Computed values

According to r2SCAN, MnNi6Al (P4/mmm) (remark: not an altermagnet) has a spin polarisation of a current along its best direction of 0.00 %, a largest altermagnetic splitting of 0.00 eV and a mean altermagnetic splitting of 0.000 eV.
At the r2SCAN+U level, β-nickel oxalate (remark: not an altermagnet) shows a spin polarisation of a current along its best direction of 0.00 %, a largest altermagnetic splitting of 0.00 eV and a mean altermagnetic splitting of 0.000 eV.
At the r2SCAN level, Co3Zn2Ge2 (R-3m) (remark: not an altermagnet) shows a spin polarisation of a current along its best direction of 0.00 %, a largest altermagnetic splitting of 0.00 eV and a mean altermagnetic splitting of 0.000 eV.
At the r2SCAN level, Ho2V2O7 (Fd-3m) (remark: not an altermagnet) shows a spin polarisation of a current along its best direction of 0.00 %, a largest altermagnetic splitting of 0.00 eV and a mean altermagnetic splitting of 0.000 eV.